At the MS-B86bl level, ordered Hf1.25Zr0.75N2O (#44) (remark: doubtful: it includes the strain energy of another functional's geometry) shows an energy relative to the composition-weighted average of Hf2N2O and Zr2N2O in their I4/mmm forms of 0.758 meV atom⁻¹.
At the PBEsol+DMFT level, a neutral Co monovacancy (VCo) in RuCoNiAl (#119) (simulation box of 32 atoms) shows a largest local d moment surviving at long times in the paramagnet of 0.992 μB and a max. d-shell μ_inst of 1.657 μB.
At the DFT-PBEsol level, neutral O at an interstitial site (O_i) in SrAg5 (#216) (simulation box of 24 atoms) shows an electronic DOS in a window of about ±0.4 eV centered on the Fermi energy of 0.351 states/eV per atom.
According to DFT-r2SCAN, the NiCu3 (110) surface (#123) (thickness t = 3.5 Å) (remark: doubtful) has an electronic DOS in a window of about ±0.2 eV centered on the Fermi energy of 0.613 states/eV per atom.
At the DFT-r2SCAN level, a neutral Cu monovacancy (VCu) (site 3 of 10) in AgCu19 (#2) (40-atom cell, Ag-rich growth conditions) shows a formation energy E_f of 1.2 eV.
At the DFT (LDA) level, the (110) surface of HgGeSb2 (I-42d) (9.0 Å film) (remark: doubtful: it includes the strain energy of another functional's geometry) shows a surface energy σ of 0.6 J/m².
At the r²SCAN+D4 level, a neutral In vacancy (site 1 of 3) in In3Ga2AlAs6 (Pm) (24-atom cell, from the pure elements) (remark: doubtful) shows a formation energy E_f of 3.5 eV.
At the DFT-r2SCAN level, Ba2Zn3In4Ga (#21) shows an electronic DOS in a window of about ±0.4 eV centered on the Fermi energy of 0.370 states/eV per atom.
According to vdW-DF-C09, LaY5Ta2O14 (#12) (far configuration) (remark: doubtful: it includes the strain energy of another functional's geometry) has an E_int of the pair (< 0 for attraction) of -0.026 eV.
According to DFT-HSE06, Mg at the Cu position (MgCu) in B2 PdCu (#221) (substitution level 1/16) (remark: doubtful) has an electronic DOS in a window of about ±0.4 eV centered on the Fermi energy of 0.235 states/eV per atom.
According to DFT (LDA), TiRuIrSn (#44) has an electronic DOS in a window of about ±0.4 eV centered on the Fermi energy of 0.395 states/eV per atom.
At the MS0 level, a neutral In monovacancy (VIn) (site 1 of 2) in Zr4AuIn3 (#123) (simulation box of 32 atoms) shows an electronic DOS in a window of about ±0.4 eV centered on the Fermi energy of 0.704 states/eV per atom.
At the DFT-PBEsol level, a sheet of InGa3Se4 (remark: doubtful) shows an EA of 4.1 eV.
According to r²SCAN+D3(BJ), RhCu2Al3 (#164) has an electronic DOS in a window of about ±0.4 eV centered on the Fermi energy of 0.237 states/eV per atom.
According to DFT-PBEsol, Pd at the Ag position (PdAg) (next to 8 Ag and 4 Ga) in Ag6GaSn (#123) (substitution level 1/24) (remark: doubtful) has a substitutional energy of -0.6 eV.
According to LAK, Mn4VFeGe2N2 (I422) (remark: doubtful) has an electronic DOS in a window of about ±0.4 eV centered on the Fermi energy of 0.594 states/eV per atom and a spin polarization near the Fermi level of -31.66 %.
According to DFT-HSE06, RuZn4 (#87) has an electronic DOS in a window of about ±0.4 eV centered on the Fermi energy of 0.222 states/eV per atom.
At the r²SCAN+D3(BJ) level, Sb at the Se position (SbSe) (site 4 of 5) in HfPt3Se5Te3 (#156) (substitution level 1/15) shows a lattice parameter a of 3.839 Å, a c-axis lattice parameter of 22.17 Å, an avg. dopant–NN distance (3 neighbors) of 2.630 Å and a volumetric strain based on volume per atom of 0.214 %.
At the DFT-r2SCAN level, the SrCaSb (100) surface (#139) (thickness t = 7.2 Å) shows an average nearest-neighbor distance ⟨dNN⟩ of 3.279 Å, an extent of the slab's atomic coordinates along the surface normal of 5.929 Å and a minimum atomic pair distance r_min of 3.144 Å.
According to MS-B86bl, ordered In0.75Al0.25Sb (#160) has a theoretical E_gap (HOMO-LUMO) of 0.027 eV.
According to mTASK, Pt5CdP (P4/mmm) has an electronic DOS in a window of about ±0.4 eV centered on the Fermi energy of 0.374 states/eV per atom.
At the DFT-PBEsol level, a film with its surfaces parallel to the (11-20) planes of Ba2AgSi (~9 Å thick, indexed on the ordered crystal's axes) shows a theoretical Eg of 0.0 eV.
At the DFT-PBEsol level, ordered BaZnSi0.5Sn0.5 (#187) shows an elastic tensor component C33 of 62.56 GPa, an elastic tensor component C44 of 28.60 GPa, a Poisson's ratio (Hill) of 0.240, a longitudinal acoustic velocity (polycrystalline average) of 3.882 km s⁻¹, a vt (polycrystal) of 2.270 km s⁻¹ and an elastic Debye temperature θD of 246.1 K.
At the DFT-PBEsol level, Al at the Si position (AlSi) in Cr5BSi3 (#193) (substitution level 1/12) shows an electronic DOS in a window of about ±0.4 eV centered on the Fermi energy of 0.968 states/eV per atom, a spin polarization near the Fermi level of -0.59 % and a maximum atom-resolved spin moment of 0.567 μB.